Computed values

DFT (LDA) predicts that rhombohedral Co-Cu compound Co5Cu3 in R-3m, #166 (remark: doubtful: it includes the strain energy of another functional's geometry) has a formation energy of 0.15 eV/atom. DFT (LDA) predicts that CdGaBiTe in R3m (remark: doubtful: it includes the strain energy of another functional's geometry) has a formation energy of -0.13 eV/atom. DFT-PBEsol gives Au3Ge in I4/mmm a formation energy of 0.04 eV/atom. DFT-r2SCAN gives tetragonal iron iridium nickel silicide (Fe2Ir5Ni2Si) in P4/mmm, #123 (remark: doubtful: it includes the strain energy of another functional's geometry) a formation energy of 0.07 eV/atom.